{"formula": "USbBi", "sg": "No. 129", "case": "ε_biax = +2.4% in the (100) plane", "xc": "GGA-PBEsol", "mean atomic volume [Å³/atom]": 28}